rhombohedral Ga$_3$AlP$_2$As$_2$ (R3m, rhombohedral), (11$\bar{2}$0) surface, t$_{film}$ = 3.9 Å
functional: DFT (LDA)
EA: 3.9 eV

Ga$_5$As$_2$Sb$_3$, (100)-oriented film, approx. thickness: 8 Å, orientation: {110} (parent cubic basis), substitution: P for outermost As
functional: DFT (LDA)
EA: 4.2 eV

BC8 C, (001) surface, H-terminated 6.7 Å slab
functional: HSE06@PBE
EA: 0.8 eV

CuPt-ordered In$_2$SbAs (R3m, rhombohedral), (11$\bar{2}$0) surface, t$_{film}$ = 8.9 Å
functional: DFT-PBEsol
EA: 4.0 eV

trigonal PtS$_2$ (platinum sulfide) (P$\bar{3}$m1, trigonal), 2D form, 2-layer slab
functional: DFT (LDA)
EA: 5.0 eV

rock-salt PbTe (Fm-3m), (001) surface, 6.6 Å film
functional: HSE06@PBE
EA: 3.1 eV
experimental value: PbTe (Fm-3m): electron affinity 4.6 eV

CuPt-ordered InGaAs$_2$ (R3m, rhombohedral), (11$\bar{2}$0) surface, t$_{film}$ = 8.4 Å
functional: DFT-PBE
EA: 4.0 eV

hexagonal BN (P$\bar{6}$m2, hexagonal), 2D form, 2-layer slab
functional: DFT-r2SCAN
remark: doubtful
EA: 1.1 eV
experimental value: BN (cubic, F-43m): electron affinity -0.3 eV

orthorhombic Ga$_3$PAs$_2$ (Pmn2$_1$, orthorhombic), (100) surface, t$_{film}$ = 4.0 Å
functional: HSE06@PBE
EA: 3.4 eV

CuPt-ordered Ga$_2$PAs, (11$\bar{2}$0) surface, t$_{film}$ = 5.9 Å
functional: PBE0@PBE
EA: 4.4 eV

AlP (aluminum phosphide), (110)-oriented film, thickness ≈ 12 Å
functional: HSE06@PBE
EA: 4.3 eV

galena (PbS) (Fm-3m), (110) surface, 4.3 Å film
functional: DFT-PBE
EA: 3.1 eV
experimental value: PbS (Fm-3m): electron affinity 4.6 eV (300 K)

HfSSe, 2D form
functional: HSE06@PBE
EA: 4.7 eV

trigonal Al$_3$As$_2$Sb (P3m1, trigonal), (11$\bar{2}$0) surface, t$_{film}$ = 4.1 Å
functional: r2SCAN+rVV10
EA: 3.6 eV

Sc2Sb2SeTe5 (Cm), (010) surface, 4.0 Å film
functional: DFT-HSE06
EA: 3.8 eV

tetragonal SrCaTe$_2$ (strontium calcium telluride) (P4/mmm, tetragonal), (110) surface, t$_{film}$ = 16.2 Å
functional: DFT (LDA)
EA: 3.1 eV

Al2NP (P3m1), (11-20) surface, 5.2 Å film
functional: DFT-r2SCAN
EA: 3.7 eV

orthorhombic Ga$_2$AlNP$_2$ (Imm2, orthorhombic), (100) surface, t$_{film}$ = 7.2 Å
functional: DFT-PBE
EA: 4.6 eV

orthorhombic HfSiO$_4$ (Pmn2$_1$, orthorhombic), (100) surface, t$_{film}$ = 7.5 Å
functional: DFT-PBEsol
EA: 2.8 eV

orthorhombic SnGeO$_4$ (Cmmm, orthorhombic), (100) surface, t$_{film}$ = 6.5 Å
functional: PBE+D3
EA: 7.0 eV

rock-salt MgSe, (110) surface, t$_{film}$ = 9.7 Å
functional: LAK
EA: 3.7 eV

2H-PbI$_2$ (P$\bar{3}$m1, trigonal), 2D form, 4-layer slab
functional: PBE+D3(BJ)
EA: 3.9 eV

tetragonal GeSc$_2$Te$_4$ (I$\bar{4}$m2, tetragonal), (100) surface, t$_{film}$ = 5.8 Å
functional: DFT-PBEsol
EA: 4.3 eV

orthorhombic BiInO$_3$ (bismuth indium oxide) (Pnma, orthorhombic), (100) surface, t$_{film}$ = 9.1 Å
functional: DFT-PBE
EA: 3.9 eV

monoclinic Sc$_3$Ga$_2$N$_5$ (scandium gallium nitride) (C2/m, monoclinic), (100) surface, t$_{film}$ = 3.5 Å
functional: DFT (LDA)
EA: 4.9 eV

matlockite-type SrFBr (P4/nmm, tetragonal), (100) surface, t$_{film}$ = 8.3 Å
functional: rVV10
EA: 2.0 eV

CaO (calcium oxide), (001)-oriented film, around 14 angstroms thick, outermost calcium swapped out for strontium
functional: DFT-HSE06
EA: 1.1 eV

monoclinic In$_2$GaAlP$_4$ (indium gallium aluminum phosphide) (Cm, monoclinic), (010) surface, t$_{film}$ = 4.0 Å
functional: DFT-PBEsol
EA: 3.8 eV

rhombohedral Si$_2$GeSn (R3m, rhombohedral), (11$\bar{2}$0) surface, H-terminated 4.1 Å slab
functional: DFT-PBEsol
EA: 3.1 eV

GeSi5 (P3m1), (11-20) surface, 7.7 Å film, hydrogen-capped
functional: DFT-PBE
EA: 3.5 eV

monoclinic Al$_2$AsN (Cm, monoclinic), (010) surface, t$_{film}$ = 8.9 Å
functional: DFT-r2SCAN
EA: 3.7 eV

Sc$_2$Te$_3$ (scandium telluride), 2D form
functional: vdW-DF-cx
EA: 4.9 eV